Calculated properties

At the DFT (PBE) level, Al₅InN₆ (C2/m, no. 12) shows an a-axis lattice constant of 12.98 Å, a unit-cell edge length b of 2.962 Å, a unit-cell parameter c of 5.959 Å, a mass per unit volume of 4.973 g/cc, an average nearest-neighbor distance ⟨dNN⟩ of 2.019 Å and a mean separation ⟨d⟩ between indium and its 6 closest neighbors of 2.209 Å. According to PBE+D3(BJ), Al₅Au₄Ga₃ (P4̄3m, no. 215) has a near-Fermi-level density of states (DOS, window half-width ≈ 0.4 eV) of 0.290 states/eV per atom. According to HSEsol, the (10-10) surface of Ga3ScAl2N6 (P31m) (14.5 Å film) has a theoretical Eg^dir of 3.582 eV. According to DFT (PBE), the (11-20) surface of delta-WN (P-6m2) (7.2 Å film) has a surface energy per unit area of 1.78 J/m².